HISS predicts that IrPt [P4/nmm] has a density of states within about 0.4 eV of the Fermi level of 0.706 states/eV per atom.

r2SCAN+SOC gives Ni5GeSi [P4/mmm] a density of states within about 0.4 eV of the Fermi level of 0.450 states/eV per atom.

DFT (r2SCAN) predicts that a substitutional P impurity at the N site (site 1 of 5) in Ti2Nb4CN5 [P1] (1 in every 15 substituted) has a density of states within about 0.4 eV of the Fermi level of 0.400 states/eV per atom.

DFT (r2SCAN) gives CdZnPb2As4 [I-4] a density of states within about 0.4 eV of the Fermi level of 0.091 states/eV per atom.